| Crystal | Symmetry | Method | Remark | B/G | P-wave velocity VP [km s⁻¹] | Transverse speed of sound [km s⁻¹] | Average elastic wave velocity vm [km s⁻¹] | Characteristic Debye temperature Θ [K] | Minimum lattice contribution to the thermal conductivity [W/(m K)] |
|---|---|---|---|---|---|---|---|---|---|
| Y₃Fe₇Co₂ | R3̄m | r2SCAN | metallic, and in good metals electrons carry most of the heat | 1.83 | 5.30 | 2.98 | 3.31 | 395 | 1.0 |
| BaIrZn₂In | P4/mmm | r2SCAN | metallic, and in good metals electrons carry most of the heat | 2.52 | 3.84 | 1.96 | 2.19 | 224 | 0.51 |
| Rb₂Fe(SO₄)₂·6H₂O | P2₁/c | r2SCAN+U | - | 2.74 | 3.92 | 1.94 | 2.18 | 291 | 0.87 |
| BaCo₂P₄ | I4/mmm | r2SCAN | metallic, and in good metals electrons carry most of the heat | 1.63 | 6.17 | 3.58 | 3.98 | 458 | 1.1 |